Calculated properties

[r²SCAN] interstitial C atom in the vicinity of the a-HfO2/a-InGaZn4O7 interface, 4.5 Å into the amorphous InGaZn4O7 from interface 2, bonded to 3 O at charge +4, bonded to 1 Ga + 2 O at charge +2 (remark: one site in one model; shallow levels aren't counted): equilibrium charge state for EF = E_VBM of a-InGaZn4O7 = 4 e, equilibrium charge state at EF = EC in a-InGaZn4O7 = 2 e
[TASK] substitutional W on an Zn site with added H near the amorphous Al2O3/amorphous InGaZn4O7 interface, 6.9 Å from interface 1 on the amorphous InGaZn4O7 side (remark: one site in one model; shallow levels aren't counted; a lower state of another sort isn't counted): equilibrium charge state for EF = E_VBM of a-InGaZn4O7 = 5 e, equilibrium charge state at EF = EC in a-InGaZn4O7 = 3 e